Within rev-vdW-DF2, HfS2 (P-3m1) (1T polytype, in shear on (0001) along [-1100], other stresses relaxed) (remark: not checked against measurements; the indices depend on the axes' setting, which may be turned 180° about c from the usual one) is found to have a critical engineering shear strain at the stress peak of 12.1 %.
Within RPBE, AlP (F-43m) (in shear on (111) along [11-2], other stresses relaxed) (remark: not checked against measurements; another distortion may set in much earlier) is found to have a critical engineering shear strain at the stress peak of 35 %.
V2AlC (P63/mmc) (MAX-phase structure, in shear on (0001) along [2-1-10], other stresses relaxed) was studied in GGA-PBEsol (remark: not checked against measurements), where its critical engineering shear strain at the stress peak equals 14 %.
molybdenum disulphide (No. 194) (2H phase, sheared along [1-100] on (0001), remaining stresses zero) was studied in rev-vdW-DF2 (remark: not checked against measurements), where its critical engineering shear strain at the stress peak equals 5.2 %.